Simulation summary

compound & system & functional & remark & result \\
\hline
Cu_4/α-cristobalite SiO2(101), Cl coverage 4.9 per nm² & lowest-energy structure found, unreacted with the surface & r2SCAN+rVV10 & this method missed its lab check; rests on an intact structure that is metastable against reacting with the surface; the flat form isn't level & −E_form per atom of the adsorbed cluster, relative to isolated adatoms (positive = stable) 1.75 eV; energy to remove one atom from the cluster as an isolated adatom 2.62 eV; ΔE per atom relative to bulk metal 2.09 eV; binding energy per atom relative to free atoms (positive = bound) 2.05 eV; E_frag (2 + 2 atoms, fragments adsorbed) 1.50 eV \\
a 2-atom Re cluster on Si(111), with one H on each top Si atom & lowest form found, including any reaction with the surface & DFT-PBEsol & the same calculation in r2SCAN+rVV10 missed its lab check; it reacts with the surface, and a lower structure may well be missing & −E_form per atom of the adsorbed cluster, relative to isolated adatoms (positive = stable) -0.25 eV; ΔE per atom relative to bulk metal 3.11 eV; binding energy per atom relative to free atoms (positive = bound) 5.67 eV \\
Pt_5 on TiN(111) whose next N layer is fully replaced by NH & lowest-energy structure found, unreacted with the surface & r2SCAN+rVV10 & this method missed its lab check; a larger cell may hold a lower, longer shape; rests on an intact structure that is metastable against reacting with the surface; an idealized termination & −E_form per atom of the adsorbed cluster, relative to isolated adatoms (positive = stable) 1.62 eV; energy to remove one atom from the cluster as an isolated adatom 2.37 eV; ΔE per atom relative to bulk metal 2.28 eV; binding energy per atom relative to free atoms (positive = bound) 3.83 eV; E_frag (3 + 2 atoms, fragments adsorbed) 2.67 eV \\
W4 on θ-TaN(0001) terminated by a full NH layer in place of the next N & lowest-energy structure found, unreacted with the surface & r2SCAN+rVV10 & this method missed its lab check; rests on an intact structure that is metastable against reacting with the surface; the program warned about an electronic state; the slab's magnetism may be an artefact; an idealized termination & −E_form per atom of the adsorbed cluster, relative to isolated adatoms (positive = stable) 0.88 eV; energy to remove one atom from the cluster as an isolated adatom 1.53 eV; ΔE per atom relative to bulk metal 3.11 eV; binding energy per atom relative to free atoms (positive = bound) 5.24 eV; E_frag (2 + 2 atoms, fragments adsorbed) 2.71 eV \\
Rh2 cluster adsorbed on clean alpha-Al2O3(0001) & lowest-energy structure found, unreacted with the surface & r2SCAN+rVV10 & this method missed its lab check; the flat form isn't level & −E_form per atom of the adsorbed cluster, relative to isolated adatoms (positive = stable) 0.70 eV; energy to remove one atom from the cluster as an isolated adatom 1.39 eV; ΔE per atom relative to bulk metal 2.98 eV; binding energy per atom relative to free atoms (positive = bound) 2.80 eV \\
cluster of 2 Mo atoms on freestanding single-layer MoS2 with one S vacancy per 16 top-layer S sites & lowest-energy structure found, unreacted with the surface & HSE06+D3(BJ)//r2SCAN+rVV10 & the same calculation in r2SCAN+rVV10 missed its lab check; each separated part has a vacancy of its own; rests on an intact structure that is metastable against reacting with the surface; the program warned about an electronic state; the flat form isn't level & −E_form per atom of the adsorbed cluster, relative to isolated adatoms (positive = stable) -0.30 eV; energy to remove one atom from the cluster as an isolated adatom -0.61 eV \\
Rh2 cluster on Cu(100) & lowest-energy structure found, unreacted with the surface & DFT-PBEsol & the same calculation in r2SCAN+rVV10 missed its lab check & −E_form per atom of the adsorbed cluster, relative to isolated adatoms (positive = stable) 0.34 eV; energy to remove one atom from the cluster as an isolated adatom 0.67 eV; ΔE per atom relative to bulk metal 1.48 eV; binding energy per atom relative to free atoms (positive = bound) 5.20 eV \\